At the r2SCAN+rVV10 on r2SCAN geometries level, cleavage on the (10-10) plane of Ti2AlN (space group P63/mmc) (MAX-phase structure, a corrugated cut whose sides interlock by 0.86 Å, with Al outermost on both sides) (remark: not checked against measurements; this cut was chosen for its relaxed work, and a flat one may break fewer bonds) shows an unrelaxed cleavage energy (total for both faces) of 4.54 J m⁻² and a maximum traction under rigid separation (estimated at the r2SCAN peak-traction opening) of 31.4 GPa.

At the PBEsol on rescaled r2SCAN geometries level, cleavage on the (111) plane of TiO2 (space group P42/mnm) (rutile-type structure, a corrugated cut whose sides interlock by 0.24 Å, with O outermost on both sides) (remark: not checked against measurements; may depend on the slab's thickness; this cut was chosen for its relaxed work, and a flat one may break fewer bonds) shows an unrelaxed cleavage energy (total for both faces) of 5.80 J m⁻².